Q: What does PBE+D3(BJ) give for zincblende MgO?
A: The highest zone-center phonon frequency of the computed cell is 534.1 cm-1.

Q: What does PBEsol give for I-AuBr (I4<sub>1</sub>/amd)?
A: The highest zone-center phonon frequency of the computed cell is 241.7 cm-1.

Task: estimate the r2SCAN result for Ga<sub>2</sub>In<sub>3</sub>AlP<sub>2</sub>Sb<sub>4</sub> (C2).
Answer: highest zone-center phonon frequency of the computed cell 364.3 cm-1 and ΔE<sub>mix</sub> vs. I-4m2 In<sub>2</sub>GaPSb<sub>2</sub> and I-4m2 Al<sub>2</sub>GaPSb<sub>2</sub> 0.098 meV atom⁻¹

Q: What does r2SCAN give for Zn<sub>2</sub>Cd<sub>4</sub>Te<sub>5</sub>S (P1)?
A: The highest zone-center phonon frequency of the computed cell is 269.9 cm-1 and the ΔE<sub>mix</sub> vs. C2 Cd<sub>2</sub>ZnTe<sub>3</sub> and C2 Cd<sub>2</sub>ZnS<sub>3</sub> is 18.77 meV atom⁻¹.

Task: estimate the LDA result for chalcopyrite ZnGeP<sub>2</sub> (I-42d).
Answer: highest zone-center phonon frequency of the computed cell 393.3 cm-1

Q: What does PET-OMat-S (machine-learned potential) give for GaScY<sub>2</sub>N<sub>4</sub> (C2/m)?
A: The highest zone-center phonon frequency of the computed cell is 609.7 cm-1.

Q: What does PBEsol give for ordered Zr<sub>0.5</sub>Ti<sub>0.5</sub>O<sub>2</sub> (I4<sub>1</sub>/a)?
A: The highest zone-center phonon frequency of the computed cell is 761.7 cm-1.

Q: What does PBE give for VMn2AlO6 (R3) (remark: not the ground state)?
A: The highest zone-center phonon frequency of the computed cell is 632.6 cm-1 and the maximum local spin moment is 3.713 μB.

Q: What does PBE give for TiHfSr<sub>2</sub>O<sub>6</sub> (Fm-3m)?
A: The highest zone-center phonon frequency of the computed cell is 824.8 cm-1.

Q: What does PBE+D3(BJ) give for AlAsGaIn2Sb3 (Amm2)?
A: The highest zone-center phonon frequency of the computed cell is 324.2 cm-1 and the ΔE<sub>mix</sub> vs. Amm2 In<sub>2</sub>Ga<sub>2</sub>AsSb<sub>3</sub> and Amm2 In<sub>2</sub>Al<sub>2</sub>AsSb<sub>3</sub> is 6.334 meV atom⁻¹.

Task: estimate the PBEsol result for MoTiLiNaO<sub>6</sub> (R3).
Answer: highest zone-center phonon frequency of the computed cell 892.2 cm-1, ΔE<sub>mix</sub> vs. R3 Li<sub>2</sub>TiMoO<sub>6</sub> and R3 Na<sub>2</sub>TiMoO<sub>6</sub> 16.88 meV atom⁻¹ and directional harmonic mean hole mass ⟨1/m<sub>h</sub>*⟩⁻¹ 2.550 mₑ

Q: What does PBEsol give for Na3LiO2 (Pn-3m)?
A: The highest zone-center phonon frequency of the computed cell is 400.3 cm-1.

Task: estimate the SevenNet-0 (machine-learned potential) result for Li<sub>4</sub>NaRb<sub>3</sub>O<sub>4</sub> (Pm).
Answer: highest zone-center phonon frequency of the computed cell 746.5 cm-1

Task: estimate the EAM (force field) result for Al<sub>8</sub>Cu<sub>2</sub>AuAg (C222) (remark: doubtful: it relaxed to a cell whose proportions differ from the given one's by over 8%).
Answer: highest zone-center phonon frequency of the computed cell 304.2 cm-1 and ΔE<sub>mix</sub> vs. Cmme AuCuAl<sub>4</sub> and Cmme AgCuAl<sub>4</sub> 2.238 meV atom⁻¹

Task: estimate the GFN1-xTB (tight binding) result for ordered Si<sub>0.875</sub>Ge<sub>0.125</sub> (P-43m).
Answer: highest zone-center phonon frequency of the computed cell 438.4 cm-1 and enthalpy of mixing ΔH<sub>mix</sub> with respect to pure Fd-3m germanium and Fd-3m silicon -53.68 meV atom⁻¹

Q: What does r2SCAN give for AgBF<sub>4</sub> (Cmcm)?
A: The highest zone-center phonon frequency of the computed cell is 1069 cm-1.

Task: estimate the SevenNet-0 (machine-learned potential) result for GaIn<sub>2</sub>AlP<sub>3</sub>As (Cm).
Answer: highest zone-center phonon frequency of the computed cell 386.2 cm-1 and ΔE<sub>mix</sub> vs. Cm In<sub>3</sub>GaP<sub>3</sub>As and Cm Al<sub>3</sub>GaP<sub>3</sub>As -2.729 meV atom⁻¹

Q: What does r2SCAN give for KF (Fm-3m)?
A: The highest zone-center phonon frequency of the computed cell is 211.3 cm-1.

Task: estimate the PBEsol result for gamma-Si<sub>3</sub>N<sub>4</sub>.
Answer: highest zone-center phonon frequency of the computed cell 953.1 cm-1

Q: What does PBEsol give for TlY<sub>3</sub>Si (Pm-3m)?
A: The highest zone-center phonon frequency of the computed cell is 386.7 cm-1.

Q: What does MACE-MPA-0 (machine-learned potential) give for Ti<sub>3</sub>Ga<sub>2</sub>Be (P-3m1)?
A: The highest zone-center phonon frequency of the computed cell is 374.5 cm-1.

Task: estimate the MACE-MPA-0 (machine-learned potential) result for V<sub>3</sub>NbO<sub>10</sub> (Pm) (remark: doubtful: it relaxed to a cell whose proportions differ from the given one's by over 8%).
Answer: highest zone-center phonon frequency of the computed cell 933.2 cm-1

Q: What does PBEsol give for ordered HgTe<sub>0.25</sub>Se<sub>0.75</sub> (P-43m)?
A: The highest zone-center phonon frequency of the computed cell is 162.3 cm-1 and the ΔE<sub>mix</sub> vs. F-43m HgTe and F-43m HgSe is 8.004 meV atom⁻¹.

Q: What does PBEsol give for SnTiSiO<sub>6</sub> (P1)?
A: The highest zone-center phonon frequency of the computed cell is 973.5 cm-1.